Simulation summary

hybrid DFT (HSE06) predicts that a substitutional selenium impurity at the oxygen site (Se_O) in α-quartz silica (space group P3221) (charge -1, spin 1/2, about C1 symmetry, nucleus: O with 2 Si at 1.59 to 1.67 Å, 1.67 Å from the atom with the most spin) (remark: this charge is never the stable one) has a net p spin on the atom (in its PAW sphere) of 0.008 electrons. hybrid DFT (HSE06) predicts that a substitutional phosphorus impurity at the silicon site adjacent to a substitutional phosphorus impurity at the silicon site (P_Si–P_Si) in beta-silicon nitride (charge +1, spin 1/2, about C1 symmetry, nucleus: N with 1 P at 1.69 Å and 2 Si at 1.72 to 1.76 Å, 1.69 Å from the atom with the most spin) (remark: this charge is never the stable one) has a net p spin on the atom (in its PAW sphere) of 0.046 electrons. hybrid DFT (HSE06) predicts that interstitial H next to interstitial O in monoclinic HfO2 (space group P21/c) (charge 0, spin 1/2, about C1 symmetry, nucleus: O with 1 H at 0.97 Å and 3 Hf at 2.26 to 2.38 Å, part of the defect, 2.02 Å from the atom with the most spin) (remark: this charge is never the stable one) has a net p spin on the atom (in its PAW sphere) of 0.219 electrons.